At the r²SCAN+rVV10 level, AuGaTe2 in Ibam shows a states at the Fermi level per eV per atom of its element (Au 5d) of 0.006, a states at the Fermi level per eV per atom of its element (Ga 4s) of 0.002, a states at the Fermi level per eV per atom of its element (Ga 4p) of 0.00, a states at the Fermi level per eV per atom of its element (Te 5s) of 0.00 and a states at the Fermi level per eV per atom of its element (Te 5p) of 0.005. At the r2SCAN level, Hf5MoZn4 in P4/mmm shows a states at the Fermi level per eV per atom of its element (Hf 5d) of 0.55, a states at the Fermi level per eV per atom of its element (Mo 4d) of 0.69 and a states at the Fermi level per eV per atom of its element (Zn 3d) of 0.010. At the r2SCAN level, Zr₄Al₃ in No. 191 shows a states at the Fermi level per eV per atom of its element (Zr 4d) of 0.64 and a states at the Fermi level per eV per atom of its element (Al 3p) of 0.14. At the r2SCAN level, Ti₂Se₃ in No. 12 shows a states at the Fermi level per eV per atom of its element (Ti 3d) of 0.98 and a states at the Fermi level per eV per atom of its element (Se 4p) of 0.10. According to r2SCAN, Ti5Ni4Ir in P4/mmm has a states at the Fermi level per eV per atom of its element (Ti 3d) of 0.88, a states at the Fermi level per eV per atom of its element (Ni 3d) of 0.51 and a states at the Fermi level per eV per atom of its element (Ir 5d) of 0.20. At the r2SCAN level, YPdPt in No. 63 shows a states at the Fermi level per eV per atom of its element (Y 4d) of 0.33, a states at the Fermi level per eV per atom of its element (Pd 4d) of 0.083 and a states at the Fermi level per eV per atom of its element (Pt 5d) of 0.14. According to r²SCAN+rVV10, La6Sn2AsTe3 in C2/m has a states at the Fermi level per eV per atom of its element (Te 5s) of 0.001 and a states at the Fermi level per eV per atom of its element (Te 5p) of 0.047. At the r2SCAN level, Sc₇Sn₃N₂ in No. 65 shows a states at the Fermi level per eV per atom of its element (Sc 3d) of 0.86, a states at the Fermi level per eV per atom of its element (Sn 5s) of 0.020, a states at the Fermi level per eV per atom of its element (Sn 5p) of 0.12 and a states at the Fermi level per eV per atom of its element (N 2p) of 0.046. At the r2SCAN level, Ba4Mg3Ga2 in C2/m shows a states at the Fermi level per eV per atom of its element (Ba 5d) of 0.84, a states at the Fermi level per eV per atom of its element (Ga 4s) of 0.025 and a states at the Fermi level per eV per atom of its element (Ga 4p) of 0.64. At the r2SCAN level, Tb₂Pd₂Pb in No. 127 shows a states at the Fermi level per eV per atom of its element (Tb 5d) of 0.71, a states at the Fermi level per eV per atom of its element (Pd 4d) of 0.13, a states at the Fermi level per eV per atom of its element (Pb 6s) of 0.027 and a states at the Fermi level per eV per atom of its element (Pb 6p) of 0.42. According to r2SCAN, Ti₃Cu₄In₂ in No. 164 has a states at the Fermi level per eV per atom of its element (Ti 3d) of 0.80, a states at the Fermi level per eV per atom of its element (Cu 3d) of 0.072, a states at the Fermi level per eV per atom of its element (In 5s) of 0.005 and a states at the Fermi level per eV per atom of its element (In 5p) of 0.13. According to r²SCAN+rVV10, YIn2Bi in P4/mmm has a states at the Fermi level per eV per atom of its element (Y 4d) of 0.51, a states at the Fermi level per eV per atom of its element (In 5s) of 0.11, a states at the Fermi level per eV per atom of its element (In 5p) of 0.28, a states at the Fermi level per eV per atom of its element (Bi 6s) of 0.048 and a states at the Fermi level per eV per atom of its element (Bi 6p) of 0.30.